Simulation summary

[PBEsol] polar orthorhombic ZrO2 (space group Pca2_1) with 6.25% of the cations replaced by Zn and 6.25% by Mo, σ = 0, single SQS configuration, Zr28Zn2Mo2O64 (remark: not checked against measurements): mean optical permittivity = 5.78
[RPBE//rev-vdW-DF2] surface reaction SiH2I2* → SiH2I* + I* on the (100) face of δ-Ni2Si (lattice axes ordered b < a < c) with Ni termination and 22.9 preadsorbed Ni per nm², supercell area of 1.05 nm² (remark: an adsorbed state may be short-lived; the saddle is mainly another motion than the bond's breaking; further bonds break past the saddle): reverse activation barrier from the separately adsorbed products = 2.44 eV